rev-vdW-DF2 gives the band of the Si-O stretch of OH bonded to Si (one mode per cell) at the reacting site after the step O-HfCl3* + MeOH → O-HfCl2(OMe)* + HCl (earlier: HfCl4 binds at O-H and loses Cl as HCl) on α-cristobalite SiO2(101) with 4.9 single silanols per nm² (1.6 nm² cell) (remark: the product may have lower forms) a mean bond distance of the stretching bonds of 1.628 Å.